Computed values

- WC (tungsten monocarbide) (P6̄m2), Pt-on-W substitution, rich limits set by the pure elements or spontaneous vacancies, ignoring other compounds: PBEsol on r2SCAN geometries (remark: not checked against measurements) solution energy (W-rich, Pt from bulk Pt) 3.26 eV, solution energy (C-rich, Pt from bulk Pt) 2.77 eV
- a shorted capacitor of wurtzite Zn0.67Mg0.33O (0001) between Ni-ended NiAl(001) electrodes, 8 cation planes thick, ordered alloy with zigzag chains of the rarer cation, CsCl-type NiAl strained to fit the film, abrupt single-domain model, planes counted from the interface that the polarization points away from: r2SCAN+rVV10 (remark: not checked against measurements) density of states at the Fermi level in cation plane 7 0.0073 per eV per cation, density of states at the Fermi level in cation plane 8 0.033 per eV per cation
- decomposition of *HCOOH to *HCO and *OH on CH₂CHCHCH₂-modified Mo(110) (CH₂CHCHCH₂ coverage 1.8 nm⁻²), 1.12 nm² cell: optB88-vdW//rev-vdW-DF2 (remark: not checked against measurements; the layer has a lower arrangement that the search missed) reaction energy (each species adsorbed separately) -1.47 eV
- Co(acac)3 adsorbed on Co/Si-terminated CoSi(100) precovered with 5.1 Cl per nm², 1.56 nm² cell, acac: acetylacetonate: rev-vdW-DF2 (remark: this method missed its lab check on clean surfaces; it binds differently on the clean surface) change in adsorption energy from the clean surface (positive if weaker) 1.47 eV
- AlSb (F-43m), in shear on (111) along [1-10], other stresses relaxed: r2SCAN meta-GGA true shear stress (at 1.4% shear strain) 0.37 GPa, true shear stress (at 3.5% shear strain) 0.93 GPa, true shear stress (at 7% shear strain) 1.83 GPa, true shear stress (at 10.5% shear strain) 2.67 GPa, true shear stress (at 14% shear strain) 3.41 GPa, true shear stress (at 17.5% shear strain) 4.05 GPa
- W (wolfram) (Pm3̄n), Br interstitial, most stable site, Br next to 5 W, Br taken from HBr with release of H2: PBEsol on rescaled r2SCAN geometries (remark: not checked against measurements) solution energy (without zero-point energy) 8.95 eV, solution energy (with zero-point energy from r2SCAN) 8.98 eV
- amorphous In-Ga oxide (In:Ga = 1:2), O atom (bonded to 2 In and 1 Ga; 2.18 Å from the defect) at an O vacancy with one H 4.3 Å away (charge +1; as H on metal; the missing O was bonded to 1 In and 2 Ga; the metals nearest to the vacant site are Ga at 1.9 Å, In at 2.0 Å, Ga at 2.3 Å, In at 2.9 Å and Ga at 3.5 Å): LAK on r2SCAN geometries (remark: such values missed their lab check; a learned potential made the glass) quadrupole coupling C_Q of ¹⁷O 5.16 MHz
- In-Ga-Zn oxide (amorphous, 3:2:1 metal atomic ratio), O atom (bonded to 2 In and 1 Ga; 2.82 Å from the defect) at interstitial H (charge -1; as H on metal; nearest metals Zn at 1.7 Å, In at 1.8 Å, In at 2.6 Å, In at 3.3 Å and Ga at 3.7 Å): HSE06 on r2SCAN geometries (remark: such values missed their lab check; a learned potential made the glass; usually not the lowest form at this charge) quadrupole coupling C_Q of ¹⁷O 5.00 MHz
- bare α-Al₂O₃(11̄02) slab, ordered monolayer of the sulfonic acid C10H5F17O3S (R-SO3H → RSO3* + H*, R = 1H,1H,2H,2H-perfluorodecyl, H* on a surface anion): BEEF-vdW on rev-vdW-DF2 geometries (remark: this kind of calculation missed its lab check) packing density with the lowest energy per molecule (out of 2.05, 2.74 and 3.08) 3.08 molecules/nm²
- monoclinic hafnium(IV) oxide (P2₁/c), Rh-on-Hf substitution, charge 0, spin 1/2, about C1 symmetry, nucleus: Hf with 7 O at 2.04 to 2.22 Å, 3.17 Å from the atom with the most spin: r2SCAN on HSE06 geometries (remark: hardly checked against measurements for such a metal; the isotropic part lacks core polarization) isotropic ¹⁷⁷Hf hyperfine coupling a 13.6 MHz, axial ¹⁷⁷Hf hyperfine coupling b (A∥ = a + 2b) 1.01 MHz
- beta-carborundum, Ru-on-Si substitution, 3C polytype, charge +1, spin 1/2, about D2d symmetry, nucleus: C with 4 Si at 1.88 to 1.89 Å, 3.63 Å from the atom with the most spin, mean of 4 alike: HSE06 hybrid DFT isotropic ¹³C hyperfine coupling a 2.21 MHz, axial ¹³C hyperfine coupling b (A∥ = a + 2b) 0.81 MHz, net spin on the atom (in its Voronoi cell) 0.004 electrons, net p spin on the atom (in its PAW sphere) 0.003 electrons
- the gas-phase protolysis RuHCl3 + H2 → RuH2Cl2 + HCl: transition-state theory with Eckart tunneling on CCSD(T)//ωB97X-D3(BJ) (remark: the same calculation in ωB97M-V missed its lab check on rates; a ground state's spin is unsure; needs a change of spin, so may be far slower; a path in another spin may be far faster; its basis overbinds saddles with such heavy atoms, so the barrier is probably too low) log10 of the rate constant in cm³ molecule⁻¹ s⁻¹ (100 °C, singlet path, high-pressure limit) -19.7, log10 of the rate constant in cm³ molecule⁻¹ s⁻¹ (200 °C, singlet path, high-pressure limit) -17.9, log10 of the rate constant in cm³ molecule⁻¹ s⁻¹ (300 °C, singlet path, high-pressure limit) -16.7, log10 of the rate constant in cm³ molecule⁻¹ s⁻¹ (400 °C, singlet path, high-pressure limit) -15.8